Computed values

hybrid DFT (HSE06) predicts that Al₂Ca₅Sb₆ in Pbam, no. 55 has a calculated least direct gap of 0.63 eV and a calculated band gap with spin-orbit coupling of 0.55 eV. When it is measured, the optical gap is 0.65 eV (Ca5Ga2As6 type, optical absorption). hybrid DFT (HSE06) predicts that PbSnTe2 in P4/mmm has a calculated least direct gap of 0.28 eV. r2SCANh gives Na2PdH4 in I4/mmm a calculated least direct gap of 3.37 eV, a density of 2.87 g/cm³ and an energy above competing phases of -33 meV/atom. hybrid DFT (HSE06) gives lanthanum oxytelluride in I4/mmm, no. 139 a calculated least direct gap of 3.06 eV, a density of 6.52 g/cm³ and an energy above competing phases of -206 meV/atom. hybrid DFT (HSE06) predicts that SrBa₂SeO₆ in Fm3̄m, no. 225 has a calculated least direct gap of 4.67 eV. DFT (r2SCAN) predicts that Ru₂Hg₂O₇ in Fd3̄m, no. 227 has a calculated least direct gap of 0.08 eV and a calculated band gap with spin-orbit coupling of 0.07 eV. hybrid DFT (HSE06) gives Al₅Sc₃O₁₂ in Ia3̄d, no. 230 a calculated least direct gap of 5.87 eV. hybrid DFT (HSE06) gives AgSrSF in P4/nmm, no. 129 a calculated least direct gap of 2.32 eV.